Calculated properties

Q: What does rev-vdW-DF2//r²SCAN+rVV10 give for the reaction Hf(acac)3* + F* + Hacac(g) → Hf(acac)4* + HF(g) at a top Hf atom (originally bonded to already come out onto the surface, 6.3 Å from its site, and has 6 F) on fluorinated m-HfO2(-111) with 18.3 F/nm² (1.31 nm² cell of a rebuilt version of the surface) (remark: not checked against measurements; a state may be metastable; crowded by its periodic images; the surface has many rebuilt forms, and lower ones may exist; the surface is metastable, as it has a lower form)?
A: The reaction energy of the ligand's uptake is 0.79 eV.

Q: What does ωB97M-V/C-PCM//B3LYP-D4 give for the transformation of Si(OH)3(OGe(OH)3) into Ge(OH)3(OOH) and Si(OH)4 by reaction with H2O2 under aqueous conditions (1 M in pure H2O, no dissociation, no explicit solvent waters) (remark: checked against only a few measurements)?
A: The Gibbs energy of reaction at 25 °C is 20.3 kJ/mol.

Task: estimate the PBEsol ΔSCF on r²SCAN+rVV10 geometries result for a surface Mo atom (bonded to 10 Mo, and to O of the adsorbate; 0.1 Å above the adsorbate-free surface's top heavy atom) beside intact adsorbed RuCpEt(CO)2 on Mo(110) (clean surface) (adsorbed at an areal density of 0.89/nm²) (remark: its lab check passed, but had no case like this).
Answer: core-level Mo 3d5/2 binding energy (from the Fermi level, calibrated to one measured line) 227.87 eV and core-level Mo 3d5/2 binding-energy shift (relative to the substrate's own line) -0.02 eV

Task: estimate the RPBE//r²SCAN+rVV10 result for the removal of one surface atom as NiCl2(g) on Cl-adsorbed NiSi(010) (14.2 atoms/nm² on the bare surface, Pnma setting with b shortest) (surface unit cell of 1.13 nm²) (remark: not checked against measurements; a rebuilt layer, which a real surface needn't reach; an upper bound; the starting surface has a lower form).
Answer: removal energy (at the easiest site found, with any ligands taken from the surface) 2.17 eV